Simulation summary

When the transition state of the gas-phase protolysis BCl3 + CH3C(O)OH → BCl2OC(CH3)(O) + HCl (singlet path) is calculated with ωB97X-D3(BJ), the breaking B–Cl bond length is 2.35 angstrom, the breaking-bond B-Cl MBO is 0.47, the breaking H–O bond length is 1.42 angstrom, the breaking-bond H-O MBO is 0.24, the length of the developing boron–oxygen bond is 1.42 angstrom and the MBO(B···O) for the bond being formed is 1.10.

We ran ωB97X-D3(BJ) on the GeCl4 + BBr3 → GeBrCl3 + BBr2Cl TS (ligand exchange, gas phase) (singlet PES) and found that its length of the developing boron–chlorine bond is 1.94 angstrom and its MBO(B···Cl) for the bond being formed is 0.85.